Relaxed structures from a DFT study of interstitial H in amorphous In-Hf-Zn oxide (In:Hf:Zn = 3:1:2)

They can include metastable forms and reference structures, such as a clean host or a free molecule. Learned potentials proposed many of the starting structures, and made any amorphous part.

A periodic cell (HHf10In30O85Zn20, charge +1), relaxed in r2SCAN:
146
Lattice="12.2033 0 0 0 12.2033 0 0 0 12.2033" pbc="T T T"
In 0.48 0.327 0.24
O 6.529 8.383 0.388
O 11.508 10.796 0.493
O 8.309 1.334 0.748
In 10.09 5.585 0.668
Zn 3.128 2.146 0.779
O 3 5.362 0.943
O 1.391 8.559 1.186
O 2.282 11.941 1.209
In 12.041 3.074 1.29
Hf 1.049 6.224 1.319
O 8.223 6.303 1.315
O 5.157 2.062 1.421
Zn 8.645 3.062 1.433
In 6.533 0.396 1.451
In 5.032 9.175 1.468
O 7.765 10.714 1.482
In 8.25 8.487 1.63
O 5.735 5.675 1.749
O 11.365 7.023 1.697
In 11.67 9.168 1.858
O 10.27 3.954 2.023
O 12.001 1.175 2.326
O 5.143 11.063 2.323
O 0.584 4.599 2.57
O 2.623 2.22 2.656
Hf 3.987 5.916 2.682
O 7.52 3.753 2.803
O 4.13 8.012 2.883
Zn 2.253 8.853 2.916
O 9.804 9.254 2.857
O 2.028 6.681 3.123
In 2.252 0.207 3.197
In 8.706 11.234 3.21
Zn 4.499 2.318 3.317
Hf 7.301 5.77 3.262
O 7.327 0.818 3.402
O 7.295 7.863 3.425
Zn 1.82 3.647 3.764
O 3.643 4.352 3.944
O 0.228 8.89 3.859
O 2.933 10.383 3.937
O 9.26 5.96 4.016
In 10.839 4.449 4.131
Hf 11.451 1.127 4.285
O 9.74 2.426 4.314
O 5.447 6.09 4.266
In 10.437 7.718 4.264
Hf 5.008 11.001 4.32
O 3.989 0.557 4.371
Hf 7.591 2.51 4.412
O 10.206 11.742 4.472
O 7.218 10.669 4.575
O 0.258 2.965 4.731
O 0.91 0.026 4.753
Zn 1.103 7.223 4.766
O 5.537 2.612 4.962
Zn 4.035 7.703 5.076
O 7.157 4.534 5.226
O 11.726 6.269 5.194
In 7.248 8.676 5.359
O 5.089 9.249 5.442
Hf 5.042 4.537 5.539
In 1.609 10.403 5.663
O 9.429 8.721 5.804
O 2.245 8.327 5.911
Zn 10.423 10.466 5.974
O 5.565 11.877 6.192
O 8.002 1.783 6.346
O 10.181 4.284 6.298
O 3.813 6.173 6.325
O 3.005 2.893 6.428
In 7.668 11.851 6.439
In 4.092 1.118 6.506
Zn 9.842 2.414 6.486
O 11.408 1.303 6.571
In 8.354 5.297 6.739
In 0.884 2.536 6.828
O 7.162 7.05 6.792
O 12.111 10.047 6.751
O 3.012 11.319 7.056
O 1.085 4.557 7.212
In 11.533 5.622 7.312
O 7.238 9.79 7.282
O 9.498 11.435 7.38
In 5.114 10.196 7.466
Zn 5.406 6.693 7.575
O 5.251 4.605 7.677
Zn 8.836 8.196 7.668
In 2.518 7.673 7.891
In 3.029 4.458 7.955
O 9.632 6.4 8.038
Zn 10.772 0.434 8.27
O 4.639 8.314 8.305
Zn 7.841 2.037 8.419
O 7.911 4.031 8.431
O 0.341 7.186 8.359
O 7.196 0.145 8.513
O 4.389 1.533 8.524
In 11.964 9.231 8.602
O 1.061 1.819 8.88
Zn 8.278 10.682 8.911
Zn 2.615 11.107 8.96
O 9.695 1.847 9.132
O 3.169 6.175 9.108
O 1.935 9.264 9.143
O 9.789 9.182 9.191
Zn 6.267 4.504 9.406
O 11.408 4.636 9.412
O 4.583 10.847 9.471
O 11.63 11.327 9.525
Zn 2.88 1.947 9.661
In 5.677 0.522 9.845
In 9.263 4.925 9.815
H 0.319 11.593 9.845
O 2.486 3.892 10.066
O 7.218 9.396 10.145
O 7.428 6.179 10.24
In 5.204 8.875 10.335
In 0.327 3.138 10.394
In 12.046 6.503 10.379
O 7.014 2.099 10.516
Zn 8.577 7.872 10.468
O 11.957 8.762 10.758
O 1.812 11.404 10.809
O 9.05 11.688 10.844
Hf 3.352 5.554 11.049
O 10.043 6.535 10.986
Hf 9.134 1.653 11.102
O 5.232 4.466 11.083
Hf 10.445 10.202 11.077
O 3.962 1.444 11.239
O 4.665 7.052 11.187
In 1.775 9.079 11.339
O 1.656 6.806 11.424
O 11.153 1.728 11.642
O 9.135 3.739 11.613
Zn 7.537 10.555 11.72
Zn 5.636 2.725 11.823
O 5.872 11.719 11.798
O 3.817 9.54 11.95
In 3.689 11.639 11.891
In 6.447 6.209 12.084
O 9.292 8.975 12.062
O 1.36 2.318 12.181
O 12.156 4.903 12.16

A periodic cell (HHf10In30O85Zn20, charge +1), relaxed in HSE06:
146
Lattice="12.2033 0 0 0 12.2033 0 0 0 12.2033" pbc="T T T"
In 0.459 0.34 0.266
O 6.524 8.379 0.422
O 11.523 10.788 0.496
O 8.293 1.345 0.734
In 10.106 5.601 0.681
Zn 3.102 2.084 0.799
O 3.02 5.407 0.926
O 1.391 8.577 1.179
O 2.303 12.018 1.201
In 12.058 3.097 1.296
Hf 1.064 6.229 1.31
O 8.236 6.316 1.31
In 6.536 0.396 1.45
O 5.156 2.04 1.418
Zn 8.666 3.065 1.432
In 5.025 9.196 1.46
O 7.769 10.72 1.497
In 8.25 8.494 1.639
O 5.753 5.67 1.739
O 11.385 7.031 1.668
In 11.669 9.16 1.86
O 10.292 3.967 2.019
O 11.987 1.2 2.311
O 5.153 11.057 2.342
O 0.618 4.608 2.554
O 2.624 2.208 2.684
Hf 4.008 5.927 2.674
O 7.541 3.755 2.806
O 4.147 8.019 2.87
Zn 2.256 8.838 2.913
O 9.81 9.245 2.852
O 2.046 6.696 3.12
In 2.278 0.197 3.208
Hf 7.328 5.774 3.245
In 8.694 11.234 3.225
Zn 4.502 2.321 3.311
O 7.345 0.821 3.392
O 7.334 7.863 3.448
Zn 1.825 3.652 3.767
O 3.651 4.371 3.943
O 0.215 8.871 3.851
O 2.931 10.376 3.943
O 9.29 5.96 3.98
In 10.827 4.447 4.146
O 5.475 6.084 4.239
Hf 11.459 1.133 4.274
O 9.747 2.433 4.318
In 10.429 7.719 4.268
Hf 5.014 10.998 4.336
O 3.993 0.548 4.394
Hf 7.592 2.512 4.409
O 10.215 11.746 4.446
O 7.22 10.682 4.599
O 0.902 0.002 4.716
O 0.248 2.975 4.728
Zn 1.09 7.213 4.758
O 5.551 2.639 4.929
Zn 4.021 7.721 5.076
O 7.184 4.541 5.231
O 11.71 6.27 5.202
In 7.256 8.68 5.366
O 5.101 9.247 5.447
Hf 5.068 4.553 5.519
In 1.597 10.396 5.658
O 9.431 8.724 5.798
O 2.233 8.319 5.921
Zn 10.425 10.478 5.967
O 5.548 11.869 6.215
O 7.999 1.777 6.344
O 10.17 4.291 6.308
O 3.837 6.174 6.297
In 4.036 1.071 6.535
Zn 9.842 2.413 6.471
O 2.974 2.851 6.464
In 7.652 11.856 6.46
O 11.416 1.308 6.566
In 0.866 2.551 6.844
In 8.345 5.287 6.769
O 7.166 7.047 6.79
O 12.111 10.041 6.754
O 2.983 11.312 7.048
O 1.08 4.567 7.204
In 11.526 5.622 7.316
O 7.237 9.787 7.284
O 9.486 11.438 7.368
In 5.132 10.186 7.469
Zn 5.397 6.703 7.563
O 5.243 4.607 7.671
Zn 8.852 8.188 7.658
In 3.025 4.466 7.933
In 2.504 7.684 7.898
O 9.631 6.39 8.043
Zn 10.765 0.428 8.268
O 4.626 8.324 8.299
Zn 7.835 2.033 8.426
O 0.325 7.188 8.363
O 7.185 0.133 8.522
O 4.366 1.483 8.535
O 7.915 4.038 8.453
In 11.956 9.226 8.601
O 1.049 1.848 8.889
Zn 8.275 10.674 8.917
Zn 2.618 11.082 8.958
O 9.683 1.834 9.129
O 3.166 6.178 9.08
O 1.92 9.254 9.147
O 9.785 9.179 9.195
Zn 6.263 4.505 9.41
O 11.41 4.637 9.423
O 4.583 10.836 9.462
O 11.632 11.313 9.523
Zn 2.878 1.97 9.668
In 5.672 0.511 9.85
In 9.268 4.925 9.834
H 0.313 11.572 9.86
O 2.49 3.91 10.047
O 7.201 9.388 10.158
O 7.443 6.172 10.27
In 5.195 8.882 10.325
In 0.319 3.138 10.4
In 12.045 6.502 10.378
O 6.996 2.089 10.505
Zn 8.579 7.869 10.488
O 11.954 8.762 10.751
O 1.804 11.38 10.818
O 9.053 11.675 10.845
Hf 3.356 5.566 11.029
O 10.056 6.525 10.996
Hf 9.135 1.649 11.1
O 5.222 4.471 11.082
Hf 10.451 10.198 11.081
O 3.951 1.432 11.243
O 4.679 7.058 11.155
In 1.761 9.084 11.338
O 1.655 6.813 11.406
O 11.153 1.709 11.624
O 9.146 3.723 11.603
Zn 7.537 10.553 11.728
Zn 5.612 2.719 11.816
O 5.857 11.713 11.804
O 3.812 9.542 11.946
In 3.677 11.632 11.872
In 6.439 6.226 12.086
O 9.284 8.985 12.067
O 1.341 2.323 12.18
O 12.166 4.909 12.16

A periodic cell (HHf10In30O85Zn20, charge +1), relaxed in r2SCAN:
146
Lattice="12.2033 0 0 0 12.2033 0 0 0 12.2033" pbc="T T T"
In 0.488 0.334 0.236
O 6.533 8.398 0.369
O 11.526 10.809 0.495
O 8.179 1.421 0.637
In 10.098 5.602 0.662
Zn 3.092 2.108 0.802
O 2.998 5.358 0.943
O 1.399 8.561 1.184
O 2.314 12.002 1.199
In 12.037 3.079 1.301
Hf 1.056 6.224 1.316
O 8.229 6.316 1.31
O 5.121 2.05 1.447
Zn 8.61 3.103 1.389
In 6.513 0.4 1.465
In 5.038 9.163 1.468
O 7.777 10.744 1.473
In 8.249 8.5 1.615
O 5.74 5.696 1.728
O 11.376 7.027 1.697
In 11.675 9.17 1.852
O 10.253 3.955 1.999
O 11.991 1.173 2.316
O 5.153 11.051 2.331
O 0.565 4.607 2.585
O 2.594 2.226 2.68
Hf 3.996 5.918 2.673
O 7.508 3.767 2.788
O 4.13 8.01 2.88
Zn 2.259 8.841 2.917
O 9.808 9.258 2.85
O 2.032 6.675 3.12
In 2.253 0.203 3.203
Hf 7.306 5.787 3.244
In 8.706 11.223 3.219
Zn 4.474 2.331 3.334
O 7.37 0.828 3.377
O 7.288 7.882 3.412
Zn 1.815 3.664 3.784
O 3.65 4.356 3.947
O 0.24 8.896 3.858
O 2.931 10.38 3.933
O 9.262 5.974 3.999
In 10.84 4.463 4.117
Hf 11.452 1.127 4.277
O 9.745 2.44 4.3
O 5.451 6.098 4.258
In 10.44 7.729 4.266
Hf 4.999 10.989 4.327
O 3.993 0.552 4.371
Hf 7.595 2.521 4.392
O 10.202 11.747 4.479
O 7.208 10.673 4.578
O 0.9 0.012 4.743
O 0.248 2.967 4.729
Zn 1.11 7.218 4.766
O 5.548 2.613 4.952
Zn 4.063 7.67 5.103
O 7.168 4.541 5.215
O 11.726 6.279 5.191
In 7.241 8.666 5.36
Hf 5.062 4.537 5.536
O 5.087 9.241 5.451
In 1.599 10.383 5.651
O 9.419 8.727 5.798
O 2.263 8.308 5.912
Zn 10.416 10.469 5.98
O 5.554 11.866 6.207
O 8.012 1.777 6.32
O 10.18 4.302 6.285
Zn 9.851 2.432 6.447
O 2.974 2.866 6.412
O 3.845 6.146 6.352
In 7.663 11.849 6.434
In 4.058 1.094 6.51
O 11.403 1.304 6.56
In 8.352 5.313 6.737
O 12.106 10.033 6.745
In 0.868 2.541 6.83
O 7.137 7.044 6.799
O 2.994 11.315 7.048
O 1.083 4.564 7.205
In 11.531 5.631 7.313
O 7.253 9.787 7.284
O 9.496 11.449 7.38
In 5.128 10.175 7.476
O 5.247 4.522 7.684
Zn 5.425 6.624 7.68
Zn 8.818 8.217 7.677
In 3.028 4.443 7.94
In 2.541 7.666 7.899
O 9.635 6.431 8.023
Zn 10.794 0.439 8.259
O 4.666 8.302 8.329
Zn 7.894 2.032 8.362
O 7.93 4.042 8.411
O 0.36 7.19 8.355
O 7.202 0.166 8.515
O 4.354 1.556 8.52
In 11.975 9.231 8.602
O 1.024 1.835 8.892
Zn 8.292 10.711 8.914
Zn 2.62 11.102 8.954
O 9.708 1.848 9.118
O 3.214 6.16 9.095
O 1.951 9.26 9.141
O 9.799 9.206 9.197
Zn 6.201 4.061 9.39
O 11.387 4.661 9.405
O 4.584 10.861 9.467
O 11.648 11.339 9.514
Zn 2.842 1.946 9.673
In 5.662 0.552 9.821
In 9.215 5.011 9.807
H 0.336 11.606 9.836
O 2.472 3.902 10.059
O 7.227 9.473 10.154
O 7.473 6.305 10.251
O 6.886 2.259 10.387
In 0.323 3.186 10.397
In 12.056 6.513 10.371
In 5.237 8.883 10.353
Zn 8.591 7.93 10.493
O 11.972 8.784 10.755
O 1.816 11.409 10.805
O 9.078 11.729 10.847
Hf 3.366 5.554 11.046
O 10.078 6.568 11.001
Hf 9.178 1.699 11.079
O 5.226 4.469 11.089
Hf 10.462 10.228 11.071
O 3.939 1.46 11.242
O 4.652 7.069 11.201
In 1.792 9.075 11.335
O 1.663 6.808 11.417
O 9.124 3.771 11.576
O 11.132 1.739 11.654
Zn 7.553 10.626 11.716
O 5.878 11.772 11.781
Zn 5.587 2.728 11.874
In 3.701 11.646 11.869
In 6.453 6.204 12.046
O 3.828 9.554 11.951
O 9.318 9.009 12.074
O 1.338 2.32 12.175
O 12.17 4.893 12.16

A periodic cell (HHf10In30O85Zn20, charge +1), relaxed in HSE06:
146
Lattice="12.2033 0 0 0 12.2033 0 0 0 12.2033" pbc="T T T"
In 0.469 0.343 0.269
O 6.532 8.397 0.404
O 11.538 10.8 0.501
O 8.159 1.435 0.612
In 10.117 5.622 0.678
Zn 3.072 2.077 0.818
O 3.018 5.396 0.926
O 1.4 8.576 1.177
O 2.317 12.037 1.203
In 12.05 3.101 1.31
Hf 1.073 6.226 1.308
O 8.246 6.331 1.308
O 5.121 2.036 1.441
Zn 8.623 3.112 1.374
In 6.518 0.404 1.46
In 5.032 9.189 1.458
O 7.781 10.752 1.486
In 8.252 8.509 1.625
O 5.76 5.694 1.718
O 11.399 7.036 1.672
In 11.679 9.164 1.858
O 10.27 3.968 1.991
O 11.977 1.198 2.306
O 5.163 11.05 2.348
O 0.591 4.617 2.575
O 2.596 2.212 2.702
Hf 4.019 5.928 2.664
O 7.531 3.772 2.787
O 9.817 9.251 2.848
O 4.15 8.017 2.862
Zn 2.268 8.828 2.912
O 2.053 6.686 3.117
In 2.279 0.192 3.215
Hf 7.334 5.792 3.228
In 8.695 11.226 3.232
Zn 4.477 2.333 3.326
O 7.393 0.835 3.359
O 7.33 7.883 3.437
Zn 1.821 3.666 3.786
O 3.66 4.371 3.942
O 0.234 8.881 3.854
O 2.933 10.371 3.942
O 9.295 5.973 3.965
In 10.833 4.461 4.131
O 5.478 6.092 4.231
Hf 11.46 1.132 4.27
O 9.755 2.449 4.304
In 10.433 7.729 4.271
Hf 5.004 10.985 4.341
O 3.997 0.543 4.394
Hf 7.603 2.525 4.384
O 10.21 11.751 4.454
O 7.21 10.688 4.601
O 0.24 2.976 4.729
O 0.893 12.191 4.708
Zn 1.1 7.207 4.757
O 5.568 2.639 4.909
Zn 4.054 7.682 5.106
O 7.197 4.548 5.218
O 11.713 6.283 5.2
In 7.251 8.67 5.368
Hf 5.091 4.547 5.514
O 5.102 9.235 5.453
In 1.583 10.369 5.642
O 9.421 8.729 5.794
O 2.253 8.296 5.923
Zn 10.415 10.482 5.974
O 5.533 11.854 6.231
O 8.008 1.773 6.319
O 10.173 4.309 6.296
O 3.871 6.14 6.326
Zn 9.85 2.433 6.434
O 2.939 2.82 6.447
In 3.988 1.035 6.539
In 7.643 11.857 6.455
O 11.409 1.309 6.557
O 12.102 10.026 6.748
In 0.847 2.559 6.849
In 8.345 5.303 6.767
O 7.141 7.038 6.796
O 2.954 11.301 7.037
O 1.079 4.575 7.197
In 11.525 5.633 7.318
O 7.255 9.783 7.285
O 9.483 11.454 7.369
In 5.15 10.158 7.477
O 5.235 4.51 7.672
Zn 5.412 6.63 7.663
Zn 8.836 8.209 7.67
In 3.025 4.45 7.914
In 2.526 7.678 7.908
O 9.635 6.422 8.03
Zn 10.787 0.433 8.256
O 4.653 8.307 8.321
Zn 7.885 2.029 8.37
O 7.933 4.052 8.434
O 0.344 7.194 8.359
O 7.191 0.155 8.525
O 4.309 1.484 8.533
In 11.97 9.23 8.603
O 1.003 1.868 8.905
Zn 8.29 10.704 8.921
Zn 2.627 11.078 8.953
O 9.695 1.835 9.115
O 3.213 6.162 9.065
O 1.937 9.25 9.148
O 9.796 9.204 9.202
Zn 6.188 4.053 9.387
O 11.393 4.668 9.417
O 4.588 10.844 9.45
O 11.651 11.328 9.514
Zn 2.83 1.962 9.684
In 5.65 0.536 9.821
In 9.22 5.012 9.827
H 0.332 11.588 9.852
O 2.476 3.92 10.043
O 7.21 9.466 10.166
O 7.497 6.301 10.287
In 5.225 8.894 10.341
O 6.837 2.257 10.355
In 0.325 3.201 10.408
In 12.057 6.517 10.37
Zn 8.594 7.93 10.516
O 11.971 8.786 10.749
O 1.812 11.391 10.814
O 9.081 11.714 10.848
Hf 3.372 5.569 11.025
O 10.096 6.557 11.015
Hf 9.197 1.689 11.078
O 5.216 4.481 11.089
Hf 10.47 10.223 11.077
O 4.665 7.082 11.171
O 3.919 1.452 11.252
In 1.78 9.085 11.338
O 1.662 6.816 11.401
O 11.135 1.714 11.646
O 9.136 3.75 11.562
Zn 7.551 10.624 11.725
O 5.859 11.77 11.784
Zn 5.558 2.725 11.86
O 3.824 9.563 11.947
In 3.683 11.647 11.867
In 6.444 6.226 12.047
O 9.311 9.019 12.08
O 1.319 2.324 12.181
O 12.185 4.894 12.16

A periodic cell (HHf10In30O85Zn20, charge -1), relaxed in r2SCAN:
146
Lattice="12.2033 0 0 0 12.2033 0 0 0 12.2033" pbc="T T T"
O 6.58 8.341 0.382
O 11.546 10.822 0.453
In 10.124 5.512 0.642
O 8.287 1.365 0.667
Zn 3.109 2.035 0.785
O 3.026 5.361 0.941
O 1.398 8.576 1.175
O 2.277 12.081 1.16
Hf 1.054 6.182 1.318
O 8.271 6.276 1.315
In 6.552 0.407 1.443
O 5.147 2.038 1.399
In 12.12 2.967 1.383
Zn 8.708 3.003 1.471
In 5.163 9.182 1.519
O 7.724 10.684 1.486
O 11.385 7.007 1.616
In 8.322 8.446 1.589
O 5.768 5.675 1.759
In 11.669 9.166 1.801
O 10.322 3.907 1.998
O 5.109 11.107 2.305
O 12.039 1.193 2.503
O 2.561 2.29 2.636
O 0.578 4.597 2.608
Hf 4.014 5.923 2.678
O 7.585 3.791 2.782
O 9.823 9.261 2.831
O 4.159 8.021 2.865
Zn 2.294 8.847 2.868
O 2.046 6.7 3.084
In 2.022 0.296 3.158
In 8.673 11.207 3.212
O 7.433 0.854 3.333
Zn 4.437 2.324 3.277
Hf 7.313 5.771 3.286
O 7.319 7.88 3.401
Zn 1.811 3.679 3.849
O 0.179 8.818 3.829
O 3.615 4.402 3.933
O 2.877 10.398 3.878
O 9.295 5.962 4.032
In 10.847 4.402 4.165
O 3.826 0.599 4.338
O 9.755 2.467 4.272
O 5.453 6.093 4.271
In 10.461 7.725 4.275
Hf 4.878 11.052 4.304
Hf 11.363 1.138 4.426
Hf 7.649 2.532 4.397
O 7.133 10.721 4.545
O 10.084 11.763 4.537
Zn 1.104 7.187 4.721
O 0.748 12.055 4.706
O 5.608 2.661 4.753
O 0.287 2.942 4.819
Zn 4.063 7.68 5.064
O 7.202 4.54 5.229
O 11.749 6.224 5.205
In 7.222 8.734 5.338
O 5.048 9.276 5.389
Hf 5.037 4.483 5.575
In 1.563 10.339 5.619
O 9.406 8.743 5.769
O 2.235 8.291 5.852
Zn 10.384 10.489 6.005
O 5.451 11.962 6.141
O 7.987 1.819 6.348
O 10.213 4.222 6.346
O 3.567 3.25 6.396
O 3.839 6.218 6.363
In 7.581 11.904 6.412
H 1.996 1.096 6.496
In 3.899 1.154 6.484
O 11.314 1.264 6.637
In 8.392 5.291 6.724
O 12.068 9.968 6.717
O 7.266 7.108 6.773
Zn 9.798 2.432 6.925
In 0.865 2.4 6.951
O 2.998 11.072 7.073
O 1.15 4.417 7.247
O 7.128 9.862 7.224
In 11.616 5.563 7.304
In 5.027 10.225 7.428
O 9.405 11.421 7.386
Zn 5.503 6.753 7.545
Zn 8.942 8.143 7.623
O 5.393 4.769 7.741
In 2.555 7.673 7.842
In 3.111 4.494 7.997
O 9.696 6.357 8.014
Zn 10.783 0.282 8.348
O 0.354 7.2 8.308
O 4.66 8.308 8.29
O 7.968 4.03 8.429
O 7.123 0.147 8.493
O 4.247 1.419 8.52
Zn 7.699 2.046 8.455
In 12.014 9.292 8.628
Zn 8.208 10.62 8.841
O 9.661 1.85 9.02
Zn 2.578 11.073 8.98
O 0.979 1.846 9.061
O 3.074 6.198 9.15
O 9.757 9.111 9.163
O 1.972 9.197 9.175
Zn 6.339 4.596 9.436
O 11.456 4.681 9.404
O 4.571 10.814 9.485
O 11.593 11.235 9.555
Zn 2.826 1.918 9.717
In 5.614 0.492 9.837
In 9.312 4.952 9.789
O 2.581 3.88 10.102
O 7.212 9.404 10.133
O 7.482 6.192 10.249
In 12.07 6.571 10.34
In 5.208 8.877 10.321
O 6.98 2.095 10.463
In 0.339 3.244 10.489
Zn 8.624 7.897 10.462
O 11.977 8.738 10.777
O 1.96 11.314 10.843
O 9.037 11.719 10.83
Hf 9.153 1.653 11.047
O 10.086 6.527 10.999
Hf 10.5 10.277 11
O 5.285 4.481 11.114
Hf 3.379 5.556 11.062
O 4.713 7.034 11.147
O 3.98 1.399 11.24
In 1.819 9.052 11.344
O 9.185 3.729 11.549
O 1.654 6.776 11.453
O 11.142 1.67 11.607
Zn 7.594 10.548 11.708
Zn 5.614 2.709 11.799
O 5.913 11.708 11.795
In 0.561 0.252 12.036
O 9.3 9.022 12.022
O 3.879 9.486 12.018
In 3.769 11.584 11.986
In 6.485 6.197 12.094
O 1.357 2.274 12.16
O 0.002 4.801 12.168

A periodic cell (HHf10In30O85Zn20, charge -1), relaxed in HSE06:
146
Lattice="12.2033 0 0 0 12.2033 0 0 0 12.2033" pbc="T T T"
O 6.556 8.346 0.432
O 11.562 10.796 0.454
O 8.278 1.364 0.722
In 10.128 5.538 0.668
Zn 3.113 2.016 0.796
O 3.046 5.396 0.923
O 1.392 8.59 1.169
O 2.33 12.085 1.165
In 12.097 2.991 1.344
Hf 1.066 6.176 1.302
O 8.27 6.297 1.318
In 6.542 0.4 1.445
O 5.15 2.036 1.401
Zn 8.687 3.059 1.433
In 5.105 9.203 1.493
O 7.737 10.693 1.507
O 11.406 7.003 1.594
In 8.301 8.464 1.609
O 5.78 5.678 1.763
In 11.659 9.145 1.802
O 10.325 3.923 2.02
O 5.135 11.088 2.333
O 12.026 1.185 2.412
O 0.605 4.586 2.57
O 2.575 2.251 2.66
Hf 4.024 5.93 2.676
O 7.585 3.795 2.792
O 9.824 9.242 2.83
O 4.155 8.025 2.851
Zn 2.279 8.835 2.876
O 2.051 6.694 3.083
In 2.134 0.248 3.169
In 8.663 11.217 3.226
Zn 4.453 2.349 3.273
Hf 7.326 5.791 3.287
O 7.396 0.842 3.352
O 7.352 7.881 3.45
Zn 1.811 3.665 3.816
O 0.171 8.802 3.814
O 3.627 4.398 3.921
O 2.895 10.391 3.894
O 9.32 5.967 3.978
In 10.837 4.416 4.158
Hf 11.427 1.116 4.332
O 9.753 2.44 4.33
O 5.453 6.103 4.265
In 10.447 7.724 4.279
Hf 4.921 11.042 4.325
O 3.881 0.592 4.355
Hf 7.609 2.533 4.38
O 10.144 11.749 4.465
O 7.154 10.723 4.582
Zn 1.092 7.184 4.718
O 0.789 12.054 4.657
O 5.604 2.678 4.77
O 0.262 2.937 4.779
Zn 4.056 7.693 5.066
O 7.21 4.557 5.235
O 11.737 6.228 5.208
In 7.233 8.736 5.375
O 5.06 9.274 5.402
Hf 5.041 4.514 5.583
In 1.575 10.344 5.629
O 9.416 8.742 5.778
O 2.228 8.289 5.86
Zn 10.395 10.507 5.983
O 5.44 11.961 6.172
O 7.951 1.808 6.342
O 10.19 4.254 6.316
H 2.015 1.13 6.443
O 3.596 3.273 6.422
O 3.84 6.218 6.355
In 7.551 11.899 6.448
In 3.92 1.187 6.485
Zn 9.808 2.388 6.534
O 11.33 1.238 6.609
O 12.077 9.967 6.702
In 8.357 5.255 6.785
O 7.28 7.104 6.794
In 0.844 2.383 6.955
O 2.977 11.068 7.081
O 1.126 4.398 7.219
O 7.082 9.867 7.24
In 11.602 5.548 7.305
O 9.385 11.415 7.349
In 4.993 10.239 7.439
Zn 5.496 6.784 7.555
Zn 8.986 8.094 7.615
O 5.413 4.809 7.743
In 2.531 7.704 7.852
In 3.081 4.534 7.97
O 9.698 6.313 8.033
Zn 10.722 0.306 8.342
O 0.329 7.2 8.303
O 4.629 8.334 8.29
O 7.151 0.141 8.522
O 4.253 1.392 8.517
Zn 7.818 2.025 8.463
O 7.977 4.019 8.48
In 11.99 9.293 8.613
Zn 8.191 10.575 8.83
O 1.006 1.865 9.045
Zn 2.545 11.082 8.991
O 9.679 1.809 9.127
O 3.061 6.219 9.128
O 9.724 9.094 9.163
O 1.937 9.209 9.179
Zn 6.34 4.604 9.45
O 11.466 4.669 9.417
O 4.549 10.837 9.502
O 11.538 11.204 9.516
Zn 2.854 1.956 9.711
In 5.637 0.507 9.836
In 9.327 4.921 9.83
O 2.585 3.909 10.072
O 7.184 9.395 10.157
O 7.498 6.177 10.29
In 12.067 6.563 10.332
In 5.188 8.894 10.31
O 6.992 2.076 10.497
In 0.343 3.223 10.483
Zn 8.621 7.882 10.485
O 11.96 8.725 10.759
O 1.905 11.321 10.867
O 9.046 11.705 10.889
Hf 3.382 5.574 11.043
O 10.1 6.502 11.009
Hf 10.501 10.266 11.002
Hf 9.16 1.623 11.1
O 5.274 4.491 11.121
O 4.724 7.046 11.119
O 3.991 1.403 11.233
In 1.778 9.071 11.345
O 1.645 6.778 11.438
O 9.18 3.725 11.601
O 11.158 1.683 11.66
Zn 7.589 10.542 11.723
Zn 5.622 2.715 11.802
O 5.895 11.703 11.807
In 3.752 11.588 11.909
O 9.289 9.015 12.031
O 3.852 9.495 11.992
In 6.472 6.221 12.103
In 0.555 0.265 12.157
O 1.369 2.278 12.16
O 0.004 4.795 12.163
